* TlAcI$_4$ [C2/m, No. 12]: r2SCAN+rVV10 ⟨V$_{Bader}$⟩(Tl) 34.2 Å3, ⟨V$_{Bader}$⟩(Ac) 27.2 Å3, ⟨V$_{Bader}$⟩(I) 54.2 Å3
* Zr4Rh [I4/m]: r²SCAN ⟨V$_{Bader}$⟩(Zr) 19.7 Å3, ⟨V$_{Bader}$⟩(Rh) 25.1 Å3
* AgGa [Pmmn, No. 59]: r²SCAN ⟨V$_{Bader}$⟩(Ag) 17.8 Å3, ⟨V$_{Bader}$⟩(Ga) 16.1 Å3
* HfV6Ge6 [P6/mmm]: r²SCAN ⟨V$_{Bader}$⟩(Hf) 14.6 Å3, ⟨V$_{Bader}$⟩(V) 10.9 Å3, ⟨V$_{Bader}$⟩(Ge) 18.7 Å3
* C$_{16}$H$_{10}$O$_5$ [Pc, No. 7]: r2SCAN+rVV10 ⟨V$_{Bader}$⟩(C) 9.4 Å3, ⟨V$_{Bader}$⟩(H) 6.1 Å3, ⟨V$_{Bader}$⟩(O) 16.2 Å3
* Ba2TmNbO6 [Fm-3m]: r²SCAN ⟨V$_{Bader}$⟩(Ba) 22.6 Å3, ⟨V$_{Bader}$⟩(Tm) 11.7 Å3, ⟨V$_{Bader}$⟩(Nb) 8.8 Å3, ⟨V$_{Bader}$⟩(O) 13.7 Å3
* HgCd4Se5 [R3m]: r2SCAN+rVV10 ⟨V$_{Bader}$⟩(Hg) 27.1 Å3, ⟨V$_{Bader}$⟩(Cd) 22.2 Å3, ⟨V$_{Bader}$⟩(Se) 33.8 Å3
* La3Ge4 [Immm]: r²SCAN ⟨V$_{Bader}$⟩(La) 24.8 Å3, ⟨V$_{Bader}$⟩(Ge) 26.3 Å3
* SbClF$_{10}$ [Pbcm, No. 57]: r2SCAN+rVV10 ⟨V$_{Bader}$⟩(Sb) 8.2 Å3, ⟨V$_{Bader}$⟩(Cl) 7.9 Å3, ⟨V$_{Bader}$⟩(F) 14.7 Å3
* KCu$_7$S$_4$ [P1, No. 1]: r²SCAN ⟨V$_{Bader}$⟩(K) 19.9 Å3, ⟨V$_{Bader}$⟩(Cu) 12.6 Å3, ⟨V$_{Bader}$⟩(S) 21.8 Å3
* SrCuF$_4$ [I4$_1$/a, No. 88]: r2SCAN+U ⟨V$_{Bader}$⟩(Sr) 15.9 Å3, ⟨V$_{Bader}$⟩(Cu) 11.8 Å3, ⟨V$_{Bader}$⟩(F) 14.7 Å3
* InGaF4 [C2/m]: r²SCAN ⟨V$_{Bader}$⟩(In) 26.6 Å3, ⟨V$_{Bader}$⟩(Ga) 6.5 Å3, ⟨V$_{Bader}$⟩(F) 13.5 Å3
* Ag$_7$SnSe$_6$ [R3, No. 146]: r²SCAN ⟨V$_{Bader}$⟩(Ag) 19.2 Å3, ⟨V$_{Bader}$⟩(Sn) 17.4 Å3, ⟨V$_{Bader}$⟩(Se) 27.3 Å3
* YPd$_5$Au$_2$ [I4/mmm, No. 139]: r²SCAN ⟨V$_{Bader}$⟩(Y) 13.0 Å3, ⟨V$_{Bader}$⟩(Pd) 17.1 Å3, ⟨V$_{Bader}$⟩(Au) 17.6 Å3
* Na$_2$Co$_2$B$_{12}$O$_{21}$ [C2/c, No. 15]: r2SCAN+U ⟨V$_{Bader}$⟩(Na) 9.2 Å3, ⟨V$_{Bader}$⟩(Co) 9.5 Å3, ⟨V$_{Bader}$⟩(B) 1.4 Å3, ⟨V$_{Bader}$⟩(O) 14.2 Å3
* rubidium potassium bromide (RbK2Br3) [Immm, No. 71]: r2SCAN+rVV10 ⟨V$_{Bader}$⟩(Rb) 28.7 Å3, ⟨V$_{Bader}$⟩(K) 22.4 Å3, ⟨V$_{Bader}$⟩(Br) 48.5 Å3
* Sr$_8$MgPd$_2$ [C2/m, No. 12]: r²SCAN ⟨V$_{Bader}$⟩(Sr) 31.3 Å3, ⟨V$_{Bader}$⟩(Mg) 77.3 Å3, ⟨V$_{Bader}$⟩(Pd) 57.2 Å3
* Hf$_2$NbSn [P4/mmm, No. 123]: r²SCAN ⟨V$_{Bader}$⟩(Hf) 17.2 Å3, ⟨V$_{Bader}$⟩(Nb) 21.3 Å3, ⟨V$_{Bader}$⟩(Sn) 25.9 Å3
* Rh$_3$ZnGa$_2$ [P4/mmm, No. 123]: r²SCAN ⟨V$_{Bader}$⟩(Rh) 16.2 Å3, ⟨V$_{Bader}$⟩(Zn) 10.6 Å3, ⟨V$_{Bader}$⟩(Ga) 10.6 Å3
* YNiRhGa$_2$ [P4/nmm, No. 129]: r²SCAN ⟨V$_{Bader}$⟩(Y) 15.4 Å3, ⟨V$_{Bader}$⟩(Ni) 17.0 Å3, ⟨V$_{Bader}$⟩(Rh) 19.7 Å3, ⟨V$_{Bader}$⟩(Ga) 15.8 Å3
* Mg$_3$Sn$_4$ [R$\bar{3}$m, No. 166]: r²SCAN ⟨V$_{Bader}$⟩(Mg) 7.3 Å3, ⟨V$_{Bader}$⟩(Sn) 38.8 Å3
* Fr$_2$RbVF$_6$ [R$\bar{3}$m, No. 166]: r2SCAN+U ⟨V$_{Bader}$⟩(Fr) 38.6 Å3, ⟨V$_{Bader}$⟩(Rb) 23.6 Å3, ⟨V$_{Bader}$⟩(V) 7.7 Å3, ⟨V$_{Bader}$⟩(F) 15.6 Å3
* barium manganese aluminum sulfide (Ba2MnAlS5) [Cmc21, No. 36]: r2SCAN+rVV10 ⟨V$_{Bader}$⟩(Ba) 25.5 Å3, ⟨V$_{Bader}$⟩(Mn) 10.9 Å3, ⟨V$_{Bader}$⟩(Al) 5.4 Å3, ⟨V$_{Bader}$⟩(S) 30.2 Å3
* Ti$_4$Fe$_2$Si$_5$ [Ibam, No. 72]: r²SCAN ⟨V$_{Bader}$⟩(Ti) 10.2 Å3, ⟨V$_{Bader}$⟩(Fe) 11.8 Å3, ⟨V$_{Bader}$⟩(Si) 17.1 Å3
* LaTaON2 [P1]: r²SCAN ⟨V$_{Bader}$⟩(La) 18.1 Å3, ⟨V$_{Bader}$⟩(Ta) 9.5 Å3, ⟨V$_{Bader}$⟩(O) 12.4 Å3, ⟨V$_{Bader}$⟩(N) 13.3 Å3
* Pd2Pt3Ga2 [C2/m]: r²SCAN ⟨V$_{Bader}$⟩(Pd) 16.0 Å3, ⟨V$_{Bader}$⟩(Pt) 17.8 Å3, ⟨V$_{Bader}$⟩(Ga) 10.6 Å3
* Y$_5$Tc$_2$O$_{12}$ [C2/m, No. 12]: r²SCAN ⟨V$_{Bader}$⟩(Y) 12.5 Å3, ⟨V$_{Bader}$⟩(Tc) 9.7 Å3, ⟨V$_{Bader}$⟩(O) 13.8 Å3
* TbMnSi [Pnma, No. 62]: r²SCAN ⟨V$_{Bader}$⟩(Tb) 17.6 Å3, ⟨V$_{Bader}$⟩(Mn) 15.8 Å3, ⟨V$_{Bader}$⟩(Si) 24.3 Å3
* MnInCr4Se8 [F-43m]: r²SCAN ⟨V$_{Bader}$⟩(Mn) 15.9 Å3, ⟨V$_{Bader}$⟩(In) 21.9 Å3, ⟨V$_{Bader}$⟩(Cr) 11.2 Å3, ⟨V$_{Bader}$⟩(Se) 29.0 Å3
* ZrCu6Zn6 [Immm]: r²SCAN ⟨V$_{Bader}$⟩(Zr) 15.1 Å3, ⟨V$_{Bader}$⟩(Cu) 12.8 Å3, ⟨V$_{Bader}$⟩(Zn) 13.7 Å3
* C$_{10}$H$_8$BrNO$_2$ [P$\bar{1}$, No. 2]: r2SCAN+rVV10 ⟨V$_{Bader}$⟩(C) 9.7 Å3, ⟨V$_{Bader}$⟩(H) 5.6 Å3, ⟨V$_{Bader}$⟩(O) 17.7 Å3, ⟨V$_{Bader}$⟩(N) 13.5 Å3, ⟨V$_{Bader}$⟩(Br) 35.8 Å3
* Ti$_6$IrHg [Pm$\bar{3}$, No. 200]: r²SCAN ⟨V$_{Bader}$⟩(Ti) 12.5 Å3, ⟨V$_{Bader}$⟩(Ir) 29.1 Å3, ⟨V$_{Bader}$⟩(Hg) 27.1 Å3